Computed values

Crystal, Symmetry, Method, Remark, Lowest optical phonon at the zone centre (negative if imaginary) [cm⁻¹]
GeSb2S4, I-4m2, MACE-MPA-0 (machine-learned potential), -, -174.1
U2OsC2, I4/mmm, r2SCAN meta-GGA, doubtful, 98.13